Calculations on Zr2PdCu (P4/mmm) (+2% uniaxial strain along [110], other dimensions held) with PET-OMAD-S (machine-learned potential) yield a strain energy of 3.895 meV/atom and a uniaxial stress σ (positive in tension) of 3.504 GPa.

With SevenNet-l3i5 (machine-learned potential), we obtain for Bi2CdK2Rb2 (R-3m) (+2% biaxial strain parallel to (10-10)) a strain energy of 2.198 meV/atom and an average in-plane normal stress (+ tensile, − compressive) of 0.332 GPa.

Calculations on Au2In2Sb (P-3m1) (-1% biaxial strain parallel to (0001)) with SevenNet-0 (machine-learned potential) yield a strain energy of 0.620 meV/atom and an average in-plane normal stress (+ tensile, − compressive) of -0.411 GPa.

With PET-OMat-S (machine-learned potential), we obtain for Mo5Ti3 (P4/mmm) (-2.4% biaxial strain parallel to (110)) a strain energy of 10.87 meV/atom and an average in-plane normal stress (+ tensile, − compressive) of -4.776 GPa.

With r2SCAN, we obtain for Bi2Lu3P (P-3m1) ((0001)-plane biaxial strain: -2.25%, cell clamped out of plane) (remark: doubtful) a strain energy of 15.23 meV/atom.

Calculations on BrCdCl2Rb (P4/mmm) (+1% [001] uniaxial strain) with r2SCAN yield a strain energy of 0.354 meV/atom and a uniaxial stress σ (positive in tension) of 0.487 GPa.

Calculations on C4H6Cl10Ge4 (P-1) (+0.5% uniaxial strain along [010]) with rVV10 yield a strain energy of 0.042 meV/atom and a uniaxial stress σ (positive in tension) of 0.016 GPa.

With PBEsol, we obtain for Ba5Ga5Sn (P-6m2) (+3.6% biaxial strain in the (0001) plane) (remark: doubtful) a strain energy of 13.32 meV/atom.

Calculations on brownmillerite Sr2In2O5 (Ima2) (-1.6% biaxial strain in the (100) plane) with SevenNet-l3i5 (machine-learned potential) yield a strain energy of 3.866 meV/atom and an average in-plane normal stress (+ tensile, − compressive) of -2.414 GPa.

Calculations on Li2MgNa2Te4Zn (Cm) (uniaxial [010] strain of +3.6%, laterally clamped) with PET-OMAD-S (machine-learned potential) yield a strain energy of 5.156 meV/atom and a uniaxial stress σ (positive in tension) of 1.661 GPa.

Calculations on diniobium pentoxide (Pmma) ((001)-plane biaxial strain: +2%, cell clamped out of plane) with MACE-MPA-0 (machine-learned potential) yield a strain energy of 14.22 meV/atom and an average in-plane normal stress (+ tensile, − compressive) of 8.275 GPa.

Calculations on Cl6InPbSc (P312) (+1.5% [0001] uniaxial strain) with PBEsol yield a strain energy of 0.136 meV/atom and a uniaxial stress σ (positive in tension) of 0.131 GPa.

With PBEsol, we obtain for AlIn4P4Sb (R3m) (uniaxial [0001] strain of +1%, laterally clamped) a strain energy of 0.934 meV/atom and a uniaxial stress σ (positive in tension) of 1.175 GPa.

With MACE-MPA-0 (machine-learned potential), we obtain for CaGe4O9 (C2) ((010)-plane biaxial strain: +1%, cell clamped out of plane) a strain energy of 2.156 meV/atom and an average in-plane normal stress (+ tensile, − compressive) of 2.690 GPa.

With BEEF-vdW, we obtain for AsGaIn3Sb3 (R3m) (-0.8% biaxial strain parallel to (10-10)) a strain energy of 1.012 meV/atom and an average in-plane normal stress (+ tensile, − compressive) of -0.586 GPa.

Calculations on B20 CoGe (P213) (+0.75% biaxial strain in the (111) plane) with r2SCAN yield a strain energy of 1.286 meV/atom and an average in-plane normal stress (+ tensile, − compressive) of 2.421 GPa.

Calculations on Sr6In2O (Fm-3m) (+0.5% uniaxial strain along [111]) with MACE-MPA-0 (machine-learned potential) yield a strain energy of 0.131 meV/atom and a uniaxial stress σ (positive in tension) of 0.247 GPa.

Calculations on Cu2ZnSnS4 (I-42m) (+0.75% uniaxial strain along [110]) with LDA yield a strain energy of 0.308 meV/atom and a uniaxial stress σ (positive in tension) of 0.672 GPa.

Calculations on rock-salt indium monophosphide (+1.6% [110] uniaxial strain) with GFN1-xTB (tight binding) yield a strain energy of 1.210 meV/atom and a uniaxial stress σ (positive in tension) of 1.228 GPa.

With PBEsol, we obtain for MgZnSSe (Pm) (-1.6% biaxial strain in the (001) plane) a strain energy of 3.998 meV/atom and an average in-plane normal stress (+ tensile, − compressive) of -1.710 GPa.

Calculations on HfS7SeSn3 (R3m) (-1.6% biaxial strain parallel to (0001)) with MACE-MPA-0 (machine-learned potential) yield a strain energy of 3.559 meV/atom and an average in-plane normal stress (+ tensile, − compressive) of -1.496 GPa.

With PBEsol, we obtain for ordered chalcopyrite zinc tin diphosphide (+1% biaxial strain parallel to (110)) a strain energy of 1.965 meV/atom and an average in-plane normal stress (+ tensile, − compressive) of 1.493 GPa.

With PET-OMAD-S+D3(BJ) (machine-learned potential), we obtain for C6H2B2Cl2Se4 (P-1) (-3% biaxial strain parallel to (001)) a strain energy of 1.628 meV/atom and an average in-plane normal stress (+ tensile, − compressive) of -0.395 GPa.

Calculations on delafossite ScCuO2 (R-3m) (+1.5% biaxial strain in the (0001) plane) with r2SCAN-L yield a strain energy of 3.027 meV/atom and an average in-plane normal stress (+ tensile, − compressive) of 3.196 GPa.

With r2SCAN+D3(BJ), we obtain for Bi5S4SbTe5 (P3m1) (+1% biaxial strain parallel to (0001)) a strain energy of 1.517 meV/atom and an average in-plane normal stress (+ tensile, − compressive) of 0.810 GPa.

Calculations on Ni3Pd3Sn2 (P21/m) (under +3% shear between [001] and [010]) with PET-OMAD-S (machine-learned potential) yield a strain energy of 2.291 meV/atom and a shear stress of 1.701 GPa.

Calculations on AlPd2Pt2 (I4/mmm) (+3% [100] uniaxial strain) with EAM (force field) yield a strain energy of 6.153 meV/atom and a uniaxial stress σ (positive in tension) of 4.006 GPa.

With CHGNet 0.3.0 (machine-learned potential), we obtain for RhCo3 (P-6m2) (-1% uniaxial strain along [0001]) a strain energy of 0.792 meV/atom and a uniaxial stress σ (positive in tension) of -2.151 GPa.

Calculations on Al4O8Si (C2/m) ((001)-plane biaxial strain: -3.6%, cell clamped out of plane) with rigid-ion Morse (force field) yield a strain energy of 36.33 meV/atom and an average in-plane normal stress (+ tensile, − compressive) of -18.04 GPa.

With r2SCAN, we obtain for hafnium(III) nitride (P-62m) (-3% biaxial strain parallel to (0001)) a strain energy of 38.17 meV/atom and an average in-plane normal stress (+ tensile, − compressive) of -16.56 GPa.

Calculations on CoGa4Mn3 (P4/mmm) (-1% biaxial strain parallel to (110)) with PET-OMat-S (machine-learned potential) yield a strain energy of 1.480 meV/atom and an average in-plane normal stress (+ tensile, − compressive) of -1.765 GPa.

With MACE-MPA-0 (machine-learned potential), we obtain for CrFeIr2 (Pmmm) (+2% biaxial strain parallel to (001)) a strain energy of 18.02 meV/atom and an average in-plane normal stress (+ tensile, − compressive) of 10.21 GPa.